DFT results

ωB97X-D3(BJ) run on the gas-phase ligand exchange MoO2I2 + SiH(CH3)3 → MoH(O)2I + SiI(CH3)3 finished: Mo–I interatomic distance for the bond that reacts in the first reactant = 2.57 angstrom, Mayer's bond order for the reacting molybdenum-iodine bond in the first-listed reactant = 1.12, net charge on the Mo atom in reactant 1 by Hirshfeld partitioning = 0.75 e, reacting Si-H bond distance in reactant 2 = 1.49 angstrom, Si–H Mayer bond order in the second reactant (reacting bond) = 0.94, q_Hirshfeld(Si) in reactant 2 = 0.36 e
ωB97X-D3(BJ) run on gas-phase proton-transfer reaction MoO2I2 + N2H4 → MoO2(NH2NH)I + HI finished: Mo–I interatomic distance for the bond that reacts in the first reactant = 2.57 angstrom, Mayer's bond order for the reacting molybdenum-iodine bond in the first-listed reactant = 1.12, net charge on the Mo atom in reactant 1 by Hirshfeld partitioning = 0.75 e, reacting H-N bond distance in reactant 2 = 1.02 angstrom, H–N Mayer bond order in the second reactant (reacting bond) = 0.99